Simulation summary

Within r2SCAN+rVV10, RbBrCl3 (P1, triclinic) is found to have a calculated E_g (direct) of 2.62 eV.
Bi2Cu2InO4S2 (I4/mmm, tetragonal) was studied in r2SCAN+rVV10, where its electric field gradient V_zz at O equals -3.77 ×10²¹ V/m², its electric field gradient asymmetry η at the oxygen nucleus equals 0.70, its abs(C_Q) for O equals 2.33 MHz, its O NQR frequency ν_NQR (highest line) equals 0.648 MHz, its electric field gradient V_zz at S equals -3.85 ×10²¹ V/m² and its electric field gradient asymmetry η at the sulfur nucleus equals 0.00.
Within r2SCAN+rVV10, HfSe2IBr (P-1) is found to have a calculated E_gap of 1.61 eV.
Within r²SCAN, Au4SnBi (F-43m) is found to have an average atomic basin volume of gold from Bader analysis of 20.1 Å^3, an average atomic basin volume of tin from Bader analysis of 22.5 Å^3 and an average atomic basin volume of bismuth from Bader analysis of 24.4 Å^3.
Within r²SCAN, CsBa2PuO6 (P21/c) is found to have a distance to the convex hull of 0.0 meV per atom, an E_coh per atom of 5.22 eV per atom, a density of 6.33 g/cm^3 and an E_form (SOC) of -2.785 eV per atom.
Ag6PdBr12 (R-3) was studied in HSE, where its calculated E_gap equals 0.00 eV.
Sr4CuAg3 (Pmm2, orthorhombic) was studied in r²SCAN, where its density of electronic states at ε_F equals 0.59 per eV per atom.
Within r²SCAN, Hf3N2 (R3m, rhombohedral) is found to have a Hf–N nearest-neighbor distance of 2.23 angstrom.
Within r²SCAN, Ti6ZnAl5 (Cmmm, orthorhombic) is found to have a cell volume per atom of 16.0 Å³/atom.
MgRhPtSn (I-4m2, tetragonal) was studied in r²SCAN, where its enthalpy of formation equals -0.66 eV per atom.
Tl3ErSb2S6 (C2/m, monoclinic) was studied in r2SCAN+rVV10 (remark: 4f levels left out), where its distance to the convex hull equals 26 meV per atom, its density equals 6.63 g/cm^3 and its E_form (SOC) equals -0.799 eV per atom.
Within r2SCAN+rVV10, C26H22MnN12 (P-1) is found to have a n(Mn 3d) per atom summed over filled states of 5.2, an occupied Mn 3d band center relative to the valence band maximum of -2.00 eV, a n(C 2p) per atom summed over filled states of 2.6, an occupied C 2p band center relative to the valence band maximum of -6.25 eV, a n(N 2p) per atom summed over filled states of 3.2 and an occupied N 2p band center relative to the valence band maximum of -5.51 eV.
SrPbS2 (P4/mmm) was studied in r2SCAN + spin-orbit coupling, where its valence-band spin-splitting energy equals 0.00 meV, its spin-splitting parameter α of the valence band equals 0.00 eV Å, its conduction-electron spin splitting equals 0.00 meV and its spin-splitting coefficient α for conduction electrons equals 0.00 eV Å.
Within r²SCAN, Au2AgAl (P4/mmm) is found to have an average atomic basin volume of gold from Bader analysis of 22.1 Å^3, an average atomic basin volume of silver from Bader analysis of 16.5 Å^3 and an average atomic basin volume of aluminum from Bader analysis of 5.9 Å^3.
Within r²SCAN, Ba2Mg4GaGe3 (P-4m2, tetragonal) is found to have an ε_2 at 0.5 eV excluding the intraband (Drude) term of 26, an ε_2 at 0.75 eV excluding the intraband (Drude) term of 19, an ε_2 at 1 eV excluding the intraband (Drude) term of 16, an ε_2 at 1.25 eV excluding the intraband (Drude) term of 10, an ε_2 at 1.5 eV excluding the intraband (Drude) term of 8.2 and an ε_2 at 2 eV excluding the intraband (Drude) term of 10.
Within r2SCAN + spin-orbit coupling, Rb4P2Se9 (C2/c) is found to have a valence-band spin-splitting energy of 0.00 meV, a spin-splitting parameter α of the valence band of 0.00 eV Å, a conduction-electron spin splitting of 0.00 meV and a spin-splitting coefficient α for conduction electrons of 0.00 eV Å.
SrIrSiO6 (P312, trigonal) was studied in r²SCAN, where its net magnetic moment μ equals 0.00 μB/atom.
Within r2SCAN+rVV10, BaAg2BiS4 (I-42m, tetragonal) is found to have a n(Ag 4d) per atom summed over filled states of 9.7, an Ag 4d-band center vs. E_F (occupied states) of -4.27 eV, a n(Ba 5p) per atom summed over filled states of 6.0, a Ba 5p-band center vs. E_F (occupied states) of -12.55 eV, a n(Bi 6s) per atom summed over filled states of 2.0 and a Bi 6s-band center vs. E_F (occupied states) of -10.76 eV.
Sc3Pd2Zn9 (Immm) was studied in r²SCAN, where its enthalpy of formation equals -0.44 eV per atom.
Within r²SCAN, CsRu(SO4)2 (C2/m) is found to have a n(Cs 5p) per atom summed over filled states of 6.0, an occupied Cs 5p band center relative to the valence band maximum of -7.50 eV, a n(Ru 4d) per atom summed over filled states of 6.2, an occupied Ru 4d band center relative to the valence band maximum of -2.30 eV, a n(S 3p) per atom summed over filled states of 1.2 and an occupied S 3p band center relative to the valence band maximum of -8.25 eV.
Within r²SCAN, Mo2Ni3P (P6_3/mmc, hexagonal) is found to have a 11 component of the elastic stiffness tensor in Voigt notation of 456 GPa, a 12 component of the elastic stiffness tensor in Voigt notation of 169 GPa, a 13 component of the elastic stiffness tensor in Voigt notation of 171 GPa, a 33 component of the elastic stiffness tensor in Voigt notation of 518 GPa and a 44 component of the elastic stiffness tensor in Voigt notation of 126 GPa.
Sr3LaV4O12 (I4/m, tetragonal) was studied in r2SCAN+U, where its avg. Bader charge (Sr) equals 1.63 e, its avg. Bader charge (La) equals 2.16 e, its avg. Bader charge (V) equals 2.14 e and its avg. Bader charge (O) equals -1.30 e.
Within r²SCAN, Ni12Pt2Si7 (P-6, hexagonal) is found to have an average atomic basin volume of nickel from Bader analysis of 10.8 Å^3, an average atomic basin volume of platinum from Bader analysis of 17.1 Å^3 and an average atomic basin volume of silicon from Bader analysis of 10.3 Å^3.
Within r²SCAN, YCoCuSi2 (I-4m2, tetragonal) is found to have a volume-specific absorption cross-section σ_abs/V of a small sphere in H₂O (400–700 nm) of 16 μm²/μm³ and a volume-specific absorption cross-section σ_abs/V of a small sphere in H₂O (700–1350 nm) of 6.7 μm²/μm³.
La4CoInBi (Cmcm, orthorhombic) was studied in r²SCAN, where its n(In 5s) per atom summed over filled states equals 1.3, its In 5s-band center vs. E_F (occupied states) equals -4.98 eV, its n(In 5p) per atom summed over filled states equals 2.4, its In 5p-band center vs. E_F (occupied states) equals -0.78 eV, its n(Bi 6s) per atom summed over filled states equals 1.6 and its Bi 6s-band center vs. E_F (occupied states) equals -10.59 eV.
Ta6WFe5 (Cmmm, orthorhombic) was studied in r²SCAN, where its Ta–Fe nearest-neighbor distance equals 2.63 angstrom and its Ta–W nearest-neighbor distance equals 2.70 angstrom.
Li3FeSiO5 (Pna21) was studied in r2SCAN+U, where its cell volume per atom equals 10.3 Å³/atom.
Within r²SCAN, Li2CuSbS4 (I-42m, tetragonal) is found to have an energy separation between the two highest valence bands of 0.00 eV.
Within r2SCAN+rVV10, TlHgBr3 (P2_1/m, monoclinic) is found to have an electric field gradient V_zz at Tl of 5.56 ×10²¹ V/m² and an electric field gradient asymmetry η at the thallium nucleus of 0.42.
Within r²SCAN, ScCo2SiB (I4mm, tetragonal) is found to have a real dielectric function ε_1(633 nm) of -3.3 and an imaginary part of the relative permittivity at 633 nm of 19.
Within HSE, Cs3Np3ZrSe8 (R-3m, rhombohedral) is found to have a calculated E_g (direct) of 1.26 eV.
Within r²SCAN, KPO2NH (R-3, rhombohedral) is found to have an avg. Bader charge (K) of 0.88 e, an avg. Bader charge (P) of 3.74 e, an avg. Bader charge (O) of -1.56 e, an avg. Bader charge (N) of -1.96 e and an avg. Bader charge (H) of 0.47 e.